{"compound": "Sr7GaRu8F48", "space_group": "P1, no. 1", "method": "r²SCAN", "remark": "the magnetic order is undecided", "maximum local magnetic moment [μ_B]": 1.15, "volume magnetization μ_0M [T]": 0.20, "spin polarization ratio at the Fermi energy (absolute value) [%]": 100, "ferromagnetic stabilization energy relative to the lowest competing magnetic order [meV per magnetic atom]": 0.0}